DFT results

Calculations on Pb3AlCa8Ba4 (space group Cm, No. 8) with r²SCAN yield a calculated density of 3.899 g/cm^3, a nearest-neighbor distance averaged over all atoms of 3.350 Å, an a-axis length of 10.61 Å, a lattice parameter b of 17.97 Å, a unit-cell edge length c of 7.281 Å and an angle between the a and c axes of the conventional cell of 111.4 deg.
Calculations on Al6N2P3As (space group Cm) with r²SCAN yield a calculated density of 2.955 g/cm^3, a nearest-neighbor distance averaged over all atoms of 2.101 Å, an a-axis length of 6.243 Å, a lattice parameter b of 10.84 Å, a unit-cell edge length c of 6.280 Å and an angle between the a and c axes of the conventional cell of 109.0 deg.